P vacancy with added F near the interface of Al2O3 on In-terminated InP(001), 2.0 Å into the InP from interface 1, the upper cation-terminated (001) face of InP against Al2O3 by DFT-HSE06 (remark: one site in one model; one charge is only metastable; includes a wider rearrangement of the stack; this method missed its lab check) => energy of the -1/-2 transition level relative to the valence-band edge of InP 1.76 eV